* Ag$_{3}$NbS$_{3}$Se (R3m): PET-OMat-S (machine-learned potential) lowest zone-center optical phonon frequency (negative if imaginary) 45.63 cm^-1
* Ca$_{2}$Ni$_{2}$Cu (Immm): SevenNet-l3i5 (machine-learned potential) lowest zone-center optical phonon frequency (negative if imaginary) 102.7 cm^-1